Simulation summary

AlTaS4 (P2/m, monoclinic) / HSE / computed monolayer bandgap Eg 0.80 eV
C2H8Li2N10O3 (P-1) / r²SCAN+rVV10 / computed monolayer bandgap Eg 4.82 eV / computed smallest direct gap of the isolated layer 4.82 eV
C14H18CuMo4N10O13 (P-1, triclinic) / HSE / computed monolayer bandgap Eg 3.85 eV
Na2PdCl6 (R-3) / HSE / computed monolayer bandgap Eg 3.13 eV
Cu3(SeO3)2I2 (C2/m, monoclinic) / HSE / computed monolayer bandgap Eg 2.51 eV
NiPdS4 (C2/c, monoclinic) / HSE / computed monolayer bandgap Eg 1.66 eV
Mn2SCl2 (P-3m1, trigonal) / HSE / computed monolayer bandgap Eg 3.83 eV
CmTeI (Pmmn, orthorhombic) / HSE / computed monolayer bandgap Eg 2.45 eV
UZr2S6 (P-31m, trigonal) / HSE / computed monolayer bandgap Eg 1.77 eV
RhBi3Te (P2_1/m, monoclinic) / r²SCAN+rVV10 / computed monolayer bandgap Eg 0.00 eV
MgV2Cl6 (C2/m, monoclinic) / HSE / computed monolayer bandgap Eg 4.44 eV
HfSe3 (P21/m) / HSE / computed monolayer bandgap Eg 1.19 eV
zirconyl fluoride (Pca2_1, orthorhombic) / HSE / computed monolayer bandgap Eg 5.98 eV
HgC10N2H8Br2 (Cmmm, orthorhombic) / r²SCAN+rVV10 / computed monolayer bandgap Eg 1.33 eV / computed smallest direct gap of the isolated layer 1.64 eV / computed monolayer bandgap with SOC 1.29 eV
NbPd2Te3 (P2_1/m, monoclinic) / r²SCAN+rVV10 / computed monolayer bandgap Eg 0.00 eV
Mg3(PO4)2·8H2O (C2/c, monoclinic) / r²SCAN+rVV10 / computed monolayer bandgap Eg 5.58 eV / computed smallest direct gap of the isolated layer 5.60 eV
YPO4·2H2O (C2/c, monoclinic) / r²SCAN+rVV10 / computed monolayer bandgap Eg 5.70 eV
GaSiSe3 (P-31m, trigonal) / HSE / computed monolayer bandgap Eg 2.19 eV
RhSeBr (C2/m, monoclinic) / r²SCAN+rVV10 / computed monolayer bandgap Eg 1.38 eV
CsH4I3 (C2/m, monoclinic) / HSE / computed monolayer bandgap Eg 3.02 eV
YB (R-3m, rhombohedral) / r²SCAN+rVV10 / computed monolayer bandgap Eg 0.00 eV
MgMnCl6 (C2, monoclinic) / HSE / computed monolayer bandgap Eg 2.39 eV
GaGeTe (R-3m) / r²SCAN+rVV10 / computed monolayer bandgap Eg 1.27 eV / computed smallest direct gap of the isolated layer 1.32 eV / computed monolayer bandgap with SOC 1.19 eV
RhTeI (C2/m, monoclinic) / HSE / computed monolayer bandgap Eg 1.78 eV